Simulation summary

* Cl substituting for Mo at the coincidence interface of tetragonal MoSi2(110) with Si-terminated 3C-SiC(111), areal solute density 1/0.71 nm⁻², commensurate 4:9 surface cells, θ = 0.1°, ε(SiC) = -2%, -2.3%: r2SCAN (remark: not checked against measurements; an idealized interface, with no sites tried inside the SiC) bulk-to-free-surface segregation energy of a substitutional solute, bulk MoSi2 to MoSi2 fracture surface (negative ⇒ segregation favoured) -6.85 eV
* Cl substituting for Si at the tetragonal MoSi2(110)/Ti-terminated TiN(111) coincidence interface, areal solute density 1/0.71 nm⁻², commensurate 4:9 surface cells, θ = 0.1°, ε(TiN) = 0.9%, 0.6%: r2SCAN (remark: not checked against measurements; an idealized interface, with no sites tried inside the TiN; the conductor would break within itself first) ΔE_seg (substitutional site in bulk MoSi2 → TiN fracture surface, < 0 if bound) -6.54 eV
* Si substituting for Mo at the coincidence interface of tetragonal MoSi2(110) with β-Si3N4(0001), antisite coverage of 1 per 0.53 nm², lattice matching 3:1 (surface cells), θ = 29.9°, ε(Si3N4) = 3.1%, 2.8%: r2SCAN (remark: not checked against measurements; an idealized interface, with no sites tried inside the Si3N4; the two sides sheared, so it depends on the coverage; the fracture surfaces are metastable; includes a transfer of charge that parted faces wouldn't have) free-surface segregation energy from a substitutional site in bulk MoSi2 (negative if bound) (antisite atom on the Si3N4 fracture surface) -4.38 eV